## MgY2HfO6 (R-3)
r2SCAN meta-GGA results
directional harmonic mean hole mass ⟨1/mh*⟩⁻¹: 1.273 m0
modulus of rigidity (Hill average): 73.11 GPa
polycrystalline Young's modulus (Hill): 182.3 GPa
C11: 330.0 GPa
C12: 131.2 GPa

## Co3V2 (I4/mmm), P = 8 GPa
SevenNet-l3i5 (machine-learned potential) results
volume: 11.1 Å³ per atom

## magnesium metasilicate post-perovskite (Cmcm)
HSE06 hybrid DFT results
maximum first-shell bond length around oxygen: 1.799 Å

## Zr4InGa (C2/m)
r2SCAN meta-GGA results
volume: 21.4 Å³ per atom